Calculations on NaCuSe (Cmme) with HSE06 yield an onset of strong absorption (10 per μm) of 3.981 eV, a reflectance at 589 nm of 15.53 %, a refractive index at 589 nm of 2.301, an extinction coefficient at 589 nm of 0.000, a refractive index at 193 nm of 1.950 and an extinction coefficient at 193 nm of 1.569.
With r2SCAN+D3(BJ), we obtain for α-carbon monoxide (under an applied pressure of 2 GPa) a theoretical smallest direct gap of 5.945 eV.
Calculations on CBrN (Imm2) with HSE03 yield a mean electron effective mass of 0.75 m_e.
With HSE06+D3, we obtain for IBr3 (P-1) (under an applied pressure of 2 GPa) a longest distance from I to its first shell of neighbours of 2.892 Å and a change in volume of -17.91 %.
With PBEsol, we obtain for Ba2MgSe2F2 (P-4m2) an elastic constant C33 of 64.38 GPa, an elastic constant C44 of 31.72 GPa, a Poisson's ratio (Hill average) of 0.280, a longitudinal speed of sound in a polycrystal of 4.115 km/s, a transverse speed of sound in a polycrystal of 2.273 km/s and an elastic Debye temperature of 261.8 K.
Calculations on Sc5In4Ge (P4/mmm) (-1.5% biaxial strain parallel to (110)) with r2SCAN yield a volume of 21.2 Å³/atom.
With r2SCAN, we obtain for BaYbFe4O7 (I-4) a formation energy of -2.15 eV/atom.
With PBEsol, we obtain for Pt2Pb3 (P-3m1) (at the lattice parameters of Pt2In3) a bulk modulus of 201 GPa.
With PET-OMat-S (machine-learned potential), we obtain for Cr3FeCo4 (P2_1/m) a volume of 10.6 Å³/atom.
Calculations on Bi3Sb2Se (Immm) with r2SCAN yield a bulk modulus of 57 GPa.
Calculations on KAgO2 (C2/c) with vdW-DF2 yield a volume of 21.1 Å³/atom.
With optPBE-vdW, we obtain for Ga8Si3GeO4 (C2) a density of states within about 0.4 eV of the Fermi level of 0.115 states/eV per atom.
Calculations on ZrTi3O8 (Pm) (uniaxial strain ε = +1.2% along [010]) with SG4 (remark: doubtful) yield a mean electron effective mass of 3.60 m_e.
Calculations on GeC2N4 (Pn-3m) with HSE06 yield a theoretical band gap of 5.69 eV.
With SCAN, we obtain for In6N2P3Sb (Pm) a density of states within about 0.4 eV of the Fermi level of 0.091 states/eV per atom.
With HISS, we obtain for LaYNi4Si4 (Cmmm) a density of states within about 0.2 eV of the Fermi level of 0.415 states/eV per atom.